DFT results

r²SCAN run on (001) Sc6Zr2O surface [C2/m, monoclinic], terminated by ScZr over ScZr finished: work function Φ = 3.8 eV
r²SCAN run on (100) Zr6Ru7Al16 surface [Fm-3m, cubic], terminated by 4 Al over Zr4Ru3 finished: work function Φ = 3.9 eV
HSE run on CrBr2 [C2/m], (20-1) surface, ending in Br over Cr, from the bulk band edges finished: ionization energy = 6.5 eV
r²SCAN run on (110) Cs3MgH5 surface [I4/mcm, tetragonal], terminated by Cs2H2 over Cs and, on the other side, terminated by Cs over 2 H finished: mean E_surf = 0.24 J/m², mean direction-averaged surface stress (tensile positive) = 0.1 N/m
r²SCAN run on indium gallium zinc oxide [P2/m, monoclinic], O vacancy defect neighboring an In vacancy defect, an ordered alloy finished: trap level E_t − E_v (0/-) = 0.30 eV
r2SCAN+rVV10 with HSE06 band edges run on HgCd3Te4 [P-4m2, tetragonal], Cd on the Hg site, in the growth that favours it most finished: formation energy in the +2 charge state with the Fermi level at the valence band maximum = 0.90 eV, formation energy in the 0 charge state with the Fermi level at the valence band maximum = -0.02 eV
r2SCAN with HSE06 band edges run on 8H-zinc monosulfide, H at an interstitial site finished: spectral width of the emission at T = 300 K (h⁺ capture, initial q = -1) = 0.48 eV
r2SCAN+rVV10 with HSE06 band edges run on Zn2TeSe [Cm, monoclinic], Se on the Zn site, site 2a at 0.24 0 0.75 finished: trap level E_t − E_v (+/0) = 0.39 eV, trap depth E_c − E_t (+/0) = 1.72 eV, trap level E_t − E_v (0/-) = 1.41 eV, trap depth E_c − E_t (0/-) = 0.70 eV, trap level E_t − E_v (-/2-) = 1.41 eV, trap depth E_c − E_t (-/2-) = 0.69 eV